## RbFeF6 in R-3m
LAK results
remark: doubtful: it includes the strain energy of another functional's geometry
formation energy from the elements: -2.4 eV per atom

## NbNiTa in No. 69
SevenNet-l3i5 (machine-learned potential) results
formation energy from the elements: -0.2 eV per atom

## PtMg7 in Fm-3m
optB88-vdW results
remark: doubtful: it includes the strain energy of another functional's geometry
formation energy from the elements: -0.2 eV per atom

## Cu2MgS3SeSn in No. 9
DFT (PBEsol) results
formation energy from the elements: -0.5 eV per atom

## SrCaBi6 in Amm2
MACE-MPA-0 (machine-learned potential) results
formation energy from the elements: -0.4 eV per atom

## SiSe (silicon monoselenide) in No. 36
r2SCAN+rVV10 results
formation energy from the elements: -0.3 eV per atom

## BiSbSe2Te in P3m1
DFT-LDA results
formation energy from the elements: -0.3 eV per atom

## Al3SiCP2N in Cm
MACE-MPA-0 (machine-learned potential) results
formation energy from the elements: -0.4 eV per atom

## ordered PtS0.25Se1.5Te0.25 in No. 156
HSE06+D3(BJ) results
remark: doubtful: it relaxed to a cell whose proportions differ from the given one's by over 8%
formation energy from the elements: -0.5 eV per atom

## AuFe in No. 123
DFT-LDA results
remark: doubtful: it includes the strain energy of another functional's geometry
formation energy from the elements: 0.3 eV per atom

## Na2MgZrSeS3 in P1
DFT (PBEsol) results
formation energy from the elements: -1.4 eV per atom

## C4LaSi4 in No. 187
r2SCAN meta-GGA results
formation energy from the elements: 0.1 eV per atom

## BGaInN4Sc in No. 6
AM05 results
remark: doubtful: it includes the strain energy of another functional's geometry
formation energy from the elements: -0.6 eV per atom

## As2K2Pb in No. 72
PBEsol+D3 results
remark: doubtful: it includes the strain energy of another functional's geometry
formation energy from the elements: -0.2 eV per atom

## Cd2MgTe3 in No. 8, Cm-ordered
vdW-DF-C09 results
remark: doubtful: it includes the strain energy of another functional's geometry
formation energy from the elements: -0.5 eV per atom

## AlAuSc in No. 189
optPBE-vdW results
formation energy from the elements: -0.8 eV per atom